First-principles data

At the r2SCAN+rVV10 level, BaSrCu2 in P-6m2, hexagonal shows a volume-normalised absorption cross-section of a small spherical particle in water over 400–700 nm of 39 μm²/μm³ and a volume-normalised absorption cross-section of a small spherical particle in water over 700–1350 nm of 7.0 μm²/μm³.

At the r2SCAN meta-GGA level, Rh2Pt in Immm shows a volume-normalised absorption cross-section of a small spherical particle in water over 400–700 nm of 7.1 μm²/μm³ and a volume-normalised absorption cross-section of a small spherical particle in water over 700–1350 nm of 1.5 μm²/μm³.